Calculated properties

Calculations on thermal ALD of Ir on Ir(111) from Ir(MeCp)(cod), then H2O (doses: 10 Pa for 2 s then 100 Pa for 10 s, with 5 s purges, cod: 1,5-cyclooctadiene) with a mean-field microkinetic model on r²SCAN+rVV10//rev-vdW-DF2 (worse than guessing on published processes) (remark: this model missed its lab check; the model has no sink for the precursor's carbon, so any that stays limits growth; no growth of Ir, with solid C favoured; that may be false, as this functional puts deposition too far uphill) yield a net number of Ir atoms deposited per unit area per cycle at 100 °C of 0.00 atoms/nm², a net number of Ir atoms deposited per unit area per cycle at 200 °C of 0.00 atoms/nm² and a net number of Ir atoms deposited per unit area per cycle at 300 °C of 0.00 atoms/nm².